First-principles data

compound  method  theoretical Eg,dir − Eg (G0W0+SOC) [eV]
ZnTe  G₀W₀@r²SCAN (with r²SCAN's spin-orbit coupling added)  0.00